Computed values

TiBrCl (#160) | HSE06+D3 (remark: the magnetic order is undecided) | largest atomic magnetic moment 1.50 μB | volume magnetization μ0M 0.00 T | FM stabilisation energy against the most favourable competing order -44.6 meV per magnetic atom
scheelite-type MoBaO4 | hybrid DFT (HSE06) | computed band gap Eg 5.6 eV; vs observed: optical gap = 4.3 eV (scheelite, powder, solid-state synthesis at 900 C, crystallite size 154 nm, UV-Vis absorption)
Sc2LiPSe2 (#164), (0001) slab, slab: large | the study of adsorption in HSE06 (starting from r2SCAN+rVV10's structures) | CO adsorption energy (HSE06) -0.24 eV
V5Ta5Rb6O28 (#6) | DFT (r2SCAN) | volume 14 Å^3/atom
EuB2O4 (#14) | DFT (r2SCAN) | computed band gap Eg 1.8 eV
WMg3N4 (#62) | r2SCAN+rVV10 | theoretical density 4.98 g/cm^3 | decomposition energy ΔEd (compound minus competing phases) 26 meV per atom | cohesive energy (E_coh) 5.21 eV/atom
BiK3O (#8) | r2SCAN+rVV10 | theoretical density 3.63 g/cm^3 | decomposition energy ΔEd (compound minus competing phases) 20 meV per atom | cohesive energy (E_coh) 2.61 eV/atom
MoZn3Mg12Te16 (#121) | r2SCAN+rVV10 | shear modulus of elasticity 13 GPa | Young's modulus 36 GPa
WNd2O6 (#142) | DFT (r2SCAN) | theoretical density 7.33 g/cm^3 | decomposition energy ΔEd (compound minus competing phases) 24 meV per atom; vs observed: WNd2O6 (monoclinic, scheelite-related, C2/c): density = 7.55 g/cm³ (single crystal, X-ray density, X-ray diffraction)
Ta2C (#194), (21-30) slab | DFT (r2SCAN) | E_surf 2.9 J m-2
FeGaCrO4 (Imma) | r2SCAN+U | computed Eg^dir 2.00 eV | computed Eg (with SOC) 2.00 eV
TeO3 (#167) | r2SCANh | total magnetic moment per atom 0.0 Bohr magnetons per atom
HfY2N3 (#71), (1 0 3) slab | DFT (r2SCAN) | E_surf 1.3 J m-2
Bi4SrNa3OSe7 (#1) | r2SCAN+rVV10 | volume 26 Å^3/atom
TiSn3O8 (P2) | G0W0 from r2SCAN, before the exciton | computed G0W0 band gap without excitonic effects 4.61 eV
Ga8WHf7Ge8 (#6) | DFT (r2SCAN) | volume 17 Å^3/atom